amorphous InGaZnO4 of low density (5.24 g/cm³), Ga atom (bonded to 4 O; 3.72 Å from the defect) at an O vacancy (charge +2; the missing O was bonded to 2 In and 2 Zn; nearest metals In at 2.4 Å, Zn at 2.4 Å, Zn at 2.5 Å, In at 2.7 Å and Ga at 3.4 Å) / LAK on r2SCAN geometries (remark: such values missed their lab check; a learned potential made the glass) / ⁷¹Ga quadrupole coupling C_Q (eQV_zz/h): 22.6 MHz